DFT results

r²SCAN gives Sn4Ir3RhSr2 [#115] a number of 5p electrons per tin atom in filled states of 2.8 and a DOS-weighted average of E − E_F over occupied Sn 5p states of -3.42 eV.
r²SCAN predicts that InPd4Sc2Y [#166] has a number of 5s electrons per indium atom in filled states of 1.2, a DOS-weighted average of E − E_F over occupied In 5s states of -6.21 eV, a number of 5p electrons per indium atom in filled states of 2.5 and a DOS-weighted average of E − E_F over occupied In 5p states of -2.89 eV.
r²SCAN predicts that Sn2Pd3Ni3 [#47] has a G of 68.4 GPa, an E of 181 GPa, a Poisson's ratio ν of 0.33, a D_calc of 10.6 g/cm^3, a modulus of hydrostatic compression of 174 GPa and an A^U of 0.40.
r²SCAN predicts that YbSbO3 [#148] has a magnitude of the Yb spin magnetic moment with spin-orbit coupling of 0.81 μB.
r2SCAN+rVV10 gives Ag2SbSe3 [#36] an average volume of silver atoms by Bader partitioning of 23.5 Å3, an average volume of antimony atoms by Bader partitioning of 28.8 Å3 and an average volume of selenium atoms by Bader partitioning of 31.2 Å3.
r²SCAN gives AgMgCa4 [#123] a R at λ = 450 nm of 54 %, a R at λ = 550 nm of 68 %, a R at λ = 633 nm of 80 % and a R at λ = 650 nm of 81 %.
r2SCAN+rVV10 predicts that C12H17IO3 [P21] has a hole mass along the b-axis of 2.1 m_0, a m_h* (20° from a) of 3.0 m_0 and a hole effective mass at 3° from [101] of 6.2 m_0.
r²SCAN gives AgCuPd [#63] a CIE L* of 80, an a* of 2, a CIELAB b* of 2 and a chroma C* of 3.
r²SCAN predicts that AlZnPtCo [#216] has a small-sphere absorption in water over the 400–700 nm range of 20 μm²/μm³ and a small-sphere absorption in water over the 700–1350 nm range of 4.4 μm²/μm³.
r²SCAN gives Cu5P [Cmmm] a number of 3d electrons per copper atom in filled states of 9.7, a DOS-weighted average of E − E_F over occupied Cu 3d states of -3.18 eV, a number of 3p electrons per phosphorus atom in filled states of 4.1 and a DOS-weighted average of E − E_F over occupied P 3p states of -4.76 eV.
r²SCAN gives K3Ir2H9 [P63/mmc] a G of 11.2 GPa, an E of 28.5 GPa, a Poisson's ratio ν of 0.28, a D_calc of 4.19 g/cm^3, a modulus of hydrostatic compression of 21.4 GPa and an A^U of 0.43.
r2SCAN+U predicts that MoWMg2O6 [#1] has a m_e* (DOS) of 7.7 m_0, an effective density of states in the conduction band at 300 K of 5.3e+20 per cm³, a separation between the lowest conduction band and the next one of the same spin of 0.06 eV, a m_h* of 4.3 m_0, a m_dh* of 7.6 m_0 and a hole effective density of states (Nv) at 300 K of 5.3e+20 per cm³.
r²SCAN predicts that In3AuY8 [#186] has a calculated fundamental gap including spin–orbit effects of 0.00 eV.
r2SCAN+rVV10 predicts that C12H16O6 [#2] has a calculated lowest direct bandgap of 5.27 eV.
r2SCAN+rVV10 gives C10H17Cl5ORuS2 [#2] an energy separation ΔE to the next valence band of 0.16 eV.
r²SCAN predicts that SrHgZnF6 [P-31c] has a formation energy relative to the convex hull of 54 meV per atom, an E_coh per atom of 3.76 eV per atom, a D_calc of 5.49 g/cm^3 and a ΔH_f (incl. SOC) of -2.754 eV per atom.